1. orthorhombic ordered Al₀.₂₅Ga₀.₇₅N in Pmm2, orthorhombic: PBEsol bulk elastic modulus 192 GPa